DFT results

monoclinic HfO2 (space group P21/c), Ta on Hf's site next to Zr on Hf's site, charge 0, spin 1/2, about C1 symmetry, nucleus: Hf with 7 O at 2.04 to 2.25 Å, 3.44 Å from the atom with the most spin
functional: PBEsol on HSE06 geometries
remark: hardly checked against measurements for such a metal; the isotropic part lacks core polarization
isotropic ¹⁷⁷Hf hyperfine coupling a: 11.1 MHz
axial ¹⁷⁷Hf hyperfine coupling b (A∥ = a + 2b): 0.54 MHz